DFT results

EuPtAl2 [R3m, #160]; DFT (PBEsol); lowest ω_opt(Γ) (< 0 if imaginary): 84.84 cm⁻¹
C3S8 [P-1, #2], at a pressure of 6 GPa; r2SCAN+D3(BJ); lowest ω_opt(Γ) (< 0 if imaginary): 60.98 cm⁻¹
CdTiN2 [I4_1/amd, #141]; PET-OMat-S (machine-learned potential); lowest ω_opt(Γ) (< 0 if imaginary): -366.5 cm⁻¹
Ba4CoAu [C2/m]; DFT (PBEsol); lowest ω_opt(Γ) (< 0 if imaginary): 32.37 cm⁻¹
Ag5Au3 [P4/mmm, #123]; PET-MAD-S 1.6 (machine-learned potential); lowest ω_opt(Γ) (< 0 if imaginary): 32.59 cm⁻¹
ZnPb2SnTe4 [P2/m, #10]; MACE-MPA-0 (machine-learned potential); lowest ω_opt(Γ) (< 0 if imaginary): -48.58 cm⁻¹
Ba3Nb2TiO9 [P-3m1]; DFT (PBEsol); lowest ω_opt(Γ) (< 0 if imaginary): 103.7 cm⁻¹
Fr3CsBrCl3 [Amm2, #38]; DFT (PBEsol); lowest ω_opt(Γ) (< 0 if imaginary): 21.94 cm⁻¹; mean electronic dielectric constant ε∞: 2.631; strong-absorption onset (α = 10 μm⁻¹): 5.225 eV; R at 589 nm: 7.355 %; real part of the complex refractive index at 589 nm: 1.744; imaginary refractive index (589 nm): 0.000
ordered HgS0.5Se0.25Te0.25 [P-4m2, #115]; DFT (PBEsol); lowest ω_opt(Γ) (< 0 if imaginary): 16.54 cm⁻¹
ordered Sn1.5Si1.5Pb [P3m1, #156]; MACE-MPA-0 (machine-learned potential); lowest ω_opt(Γ) (< 0 if imaginary): 30.69 cm⁻¹
Fe2CrCSn [P4/mmm, #123]; r2SCAN meta-GGA (remark: doubtful); lowest ω_opt(Γ) (< 0 if imaginary): 152.1 cm⁻¹
LiNbIrGa [F-43m, #216]; vdW-DF-C09; lowest ω_opt(Γ) (< 0 if imaginary): 181.6 cm⁻¹
MnTl12 [Im-3, #204]; SevenNet-l3i5 (machine-learned potential); lowest ω_opt(Γ) (< 0 if imaginary): 14.14 cm⁻¹
Al2GaPAs2 [Imm2, #44]; MACE-MPA-0 (machine-learned potential); lowest ω_opt(Γ) (< 0 if imaginary): 102.0 cm⁻¹
Fe2Pd3Ni3 [Pmmm]; DFT (PBEsol); lowest ω_opt(Γ) (< 0 if imaginary): 123.5 cm⁻¹
Y5Nb2O12 [C2/m, #12]; MACE-MPA-0 (machine-learned potential); lowest ω_opt(Γ) (< 0 if imaginary): 78.41 cm⁻¹
TbCo4Au [F-43m, #216]; PET-OMat-S (machine-learned potential); lowest ω_opt(Γ) (< 0 if imaginary): 85.69 cm⁻¹
TiMo4Ge3 [I4/mmm]; HSE06 hybrid DFT; lowest ω_opt(Γ) (< 0 if imaginary): 101.5 cm⁻¹
BaFCl [P4/nmm]; DFT (PBEsol); lowest ω_opt(Γ) (< 0 if imaginary): 80.78 cm⁻¹; mean electronic dielectric constant ε∞: 3.072; long-wavelength index of refraction (isotropic average): 1.753; signed birefringence (nε − nω): -0.013; vs lab value: refractive index = 1.64 (tetragonal, at 589 nm, single index listed)
Lu6AsS4 [Cmcm, #63]; SevenNet-l3i5 (machine-learned potential); lowest ω_opt(Γ) (< 0 if imaginary): -39.28 cm⁻¹
rutile MnF2 [P42/mnm]; SevenNet-0 (machine-learned potential); lowest ω_opt(Γ) (< 0 if imaginary): 71.95 cm⁻¹
C5H4N2O2 [P2_1/m, #11]; r2SCAN+D3(BJ); lowest ω_opt(Γ) (< 0 if imaginary): 44.88 cm⁻¹
MoCo2Ni [I4/mmm]; MACE-MPA-0 (machine-learned potential); lowest ω_opt(Γ) (< 0 if imaginary): 163.0 cm⁻¹
ordered CuIn0.5Al0.5O2 [P2/m, #10], at a pressure of 4.5 GPa; DFT (PBEsol); lowest ω_opt(Γ) (< 0 if imaginary): 54.41 cm⁻¹